Simulation summary

Within r2SCAN+rVV10, Ta2RhS6 (C2/m, no. 12) is found to have a formation energy of -0.97 eV atom⁻¹.